{"formula": "Cr2RhPt2", "sg": "I4/mmm", "xc": "r²SCAN", "ρ_calc [g cm⁻³]": 14.00, "E_hull (compound itself excluded from the hull) [meV atom⁻¹]": 60, "cohesive energy Ec [eV atom⁻¹]": 5.08, "DOS at EF [per eV per atom]": 0.55}
{"formula": "ScTi3S6", "sg": "P-1", "xc": "r²SCAN", "ρ_calc [g cm⁻³]": 3.29, "E_hull (compound itself excluded from the hull) [meV atom⁻¹]": 29, "cohesive energy Ec [eV atom⁻¹]": 5.33, "DOS at EF [per eV per atom]": 0.19}
{"formula": "HfGeTe", "sg": "P4/nmm", "measured": "density = 9.88 g/cm³ (tetragonal, X-ray density)", "xc": "r2SCAN+rVV10", "ρ_calc [g cm⁻³]": 9.92, "E_hull (compound itself excluded from the hull) [meV atom⁻¹]": 14, "cohesive energy Ec [eV atom⁻¹]": 5.18, "DOS at EF [per eV per atom]": 0.12}
{"formula": "TiTaNbMo2Tc2", "sg": "Pnma", "xc": "r²SCAN", "ρ_calc [g cm⁻³]": 10.64, "E_hull (compound itself excluded from the hull) [meV atom⁻¹]": -13, "cohesive energy Ec [eV atom⁻¹]": 6.52, "DOS at EF [per eV per atom]": 0.31}
{"formula": "Pd9Zn8Si2", "sg": "P4/mmm", "xc": "r²SCAN", "ρ_calc [g cm⁻³]": 9.48, "E_hull (compound itself excluded from the hull) [meV atom⁻¹]": 25, "cohesive energy Ec [eV atom⁻¹]": 3.58, "DOS at EF [per eV per atom]": 0.26}
{"formula": "ordered PtGe0.5Si0.5", "sg": "Pmc2_1", "xc": "r²SCAN", "ρ_calc [g cm⁻³]": 12.91, "cohesive energy Ec [eV atom⁻¹]": 5.54, "DOS at EF [per eV per atom]": 0.22}
{"formula": "Al8C3N4", "sg": "R3m", "measured": "Al8C3N4 (R-3m): density = 3.05 g/cm³", "xc": "r²SCAN", "ρ_calc [g cm⁻³]": 3.12, "E_hull (compound itself excluded from the hull) [meV atom⁻¹]": 54, "cohesive energy Ec [eV atom⁻¹]": 5.63}
{"formula": "Cs2TeCl2F4", "sg": "C2/c", "xc": "r²SCAN", "ρ_calc [g cm⁻³]": 3.60, "E_hull (compound itself excluded from the hull) [meV atom⁻¹]": 46, "cohesive energy Ec [eV atom⁻¹]": 3.35}
{"formula": "PbPa2O6", "sg": "Immm", "xc": "r²SCAN", "ρ_calc [g cm⁻³]": 10.20, "E_hull (compound itself excluded from the hull) [meV atom⁻¹]": 24, "cohesive energy Ec [eV atom⁻¹]": 6.88}
{"formula": "MnIn15Te7Se16I", "sg": "Cm", "xc": "r2SCAN+rVV10", "ρ_calc [g cm⁻³]": 4.97, "E_hull (compound itself excluded from the hull) [meV atom⁻¹]": 24, "cohesive energy Ec [eV atom⁻¹]": 3.22}
{"formula": "Mo2Rh", "sg": "P2_1/m", "xc": "r²SCAN", "ρ_calc [g cm⁻³]": 10.91, "E_hull (compound itself excluded from the hull) [meV atom⁻¹]": 75, "cohesive energy Ec [eV atom⁻¹]": 5.62, "DOS at EF [per eV per atom]": 0.64}
{"formula": "Cs6Ag3BiTa2Te12", "sg": "C2/c", "xc": "r2SCAN+rVV10", "ρ_calc [g cm⁻³]": 5.56, "E_hull (compound itself excluded from the hull) [meV atom⁻¹]": 54, "cohesive energy Ec [eV atom⁻¹]": 3.35}
{"formula": "ZnBeO2", "sg": "Pca21", "xc": "r²SCAN", "ρ_calc [g cm⁻³]": 4.90, "E_hull (compound itself excluded from the hull) [meV atom⁻¹]": 36, "cohesive energy Ec [eV atom⁻¹]": 4.98}
{"formula": "Pt3Ag", "sg": "R-3m", "xc": "r²SCAN", "ρ_calc [g cm⁻³]": 18.39, "cohesive energy Ec [eV atom⁻¹]": 4.99, "DOS at EF [per eV per atom]": 1.15}
{"formula": "La3SbO7", "sg": "Cmcm", "xc": "r²SCAN", "ρ_calc [g cm⁻³]": 6.53, "E_hull (compound itself excluded from the hull) [meV atom⁻¹]": -77, "cohesive energy Ec [eV atom⁻¹]": 6.27}
{"formula": "ordered CaGa1.75Al0.25O4", "sg": "Pm", "xc": "r²SCAN", "ρ_calc [g cm⁻³]": 4.94, "E_hull (compound itself excluded from the hull) [meV atom⁻¹]": 23, "cohesive energy Ec [eV atom⁻¹]": 5.30}
{"formula": "YbPtInGa", "sg": "Pnma", "xc": "r²SCAN", "ρ_calc [g cm⁻³]": 11.30, "E_hull (compound itself excluded from the hull) [meV atom⁻¹]": 5}
{"formula": "CdIn2Se2S2", "sg": "F-43m", "xc": "r²SCAN", "ρ_calc [g cm⁻³]": 5.35, "E_hull (compound itself excluded from the hull) [meV atom⁻¹]": 24, "cohesive energy Ec [eV atom⁻¹]": 3.16}
{"formula": "molybdenum trisulfide (MoS3)", "sg": "Ama2", "xc": "r2SCAN+rVV10", "ρ_calc [g cm⁻³]": 2.86, "E_hull (compound itself excluded from the hull) [meV atom⁻¹]": 492, "cohesive energy Ec [eV atom⁻¹]": 4.06}
{"formula": "ThPdSn", "sg": "F-43m", "xc": "r²SCAN", "ρ_calc [g cm⁻³]": 9.75, "E_hull (compound itself excluded from the hull) [meV atom⁻¹]": -116, "cohesive energy Ec [eV atom⁻¹]": 5.39}
{"formula": "Sc5Ta3N10", "sg": "C2/m", "xc": "r²SCAN", "ρ_calc [g cm⁻³]": 6.92, "E_hull (compound itself excluded from the hull) [meV atom⁻¹]": 102, "cohesive energy Ec [eV atom⁻¹]": 6.78}
{"formula": "Sc2HfGa", "sg": "P-3m1", "xc": "r²SCAN", "ρ_calc [g cm⁻³]": 6.74, "E_hull (compound itself excluded from the hull) [meV atom⁻¹]": 58, "cohesive energy Ec [eV atom⁻¹]": 4.66, "DOS at EF [per eV per atom]": 0.86}
{"formula": "Zr2SiPSe2", "sg": "P-4m2", "xc": "r²SCAN", "ρ_calc [g cm⁻³]": 5.46, "E_hull (compound itself excluded from the hull) [meV atom⁻¹]": 27, "cohesive energy Ec [eV atom⁻¹]": 5.36, "DOS at EF [per eV per atom]": 0.22}
{"formula": "Cs2AgTaTe4", "sg": "Fddd", "xc": "r2SCAN+rVV10", "ρ_calc [g cm⁻³]": 5.50, "E_hull (compound itself excluded from the hull) [meV atom⁻¹]": -16, "cohesive energy Ec [eV atom⁻¹]": 3.68}